First-principles data

TiN(111), with a full layer of NH in the places of the next N, Ti atom (in C6H18N3Ti; bonded to 3 N, and to 3 N of the surface) of the adsorbed product of the step N-Ti(NEtMe)3* + NH3 → N-Ti(NH2)(NEtMe)2* + HNEtMe (earlier: Ti(NEtMe)4 binds at N-H and loses NEtMe as HNEtMe), coverage 1.08 per nm²
functional: r2SCAN+rVV10
remark: an idealized termination; the product may have lower forms
smallest bonded Ti–N distance: 1.97 Å
longest Ti–N bond: 1.98 Å
shortest Ti–N bond length to the surface: 2.08 Å
distance from Ti to the farthest surface N atom bonded to it: 2.44 Å
height h above the top non-H atom of the adsorbate-free slab: 1.6 Å